Simulation summary

r²SCAN run on ordered CdSe0.5S0.5 (space group P3m1) finished: D_calc = 5.16 g cm⁻³, energy above the convex hull of competing phases = 8 meV/atom, crystal binding energy relative to isolated atoms = 2.68 eV atom⁻¹
r²SCAN run on Sr3Pt4Cd7 (space group Immm) finished: D_calc = 9.29 g cm⁻³, energy above the convex hull of competing phases = 43 meV/atom, crystal binding energy relative to isolated atoms = 3.10 eV atom⁻¹, electronic density of states at the Fermi level N(E_F) = 0.41 per eV per atom
r2SCAN+DMFT at 600 K with no U on the anions run on MgNi4O8 (space group R-3m), double counting: following, bands: r2scan, kelvin: 600, wavelength: 633 finished: reflectivity at 633 nm (DMFT) = 38 %, α(633 nm) from DMFT = 17.1 per μm, threshold energy hν for an absorption coefficient of 5 per μm (insulator, DMFT) = 1.6 eV, solar-weighted absorptance of a 200 nm layer from dynamical mean-field theory = 65 %
an independent-particle absorption spectrum (r2SCAN, shifted to HSE06's gap) run on rock salt calcia (space group Fm-3m) finished: calculated absorption onset relative to the band gap = 0.42 eV, birefringence Δn at 589 nm = 0.000, 589 nm refractive index = 1.84; vs observed: refractive index 1.83 (at 589.3 nm, 293 K)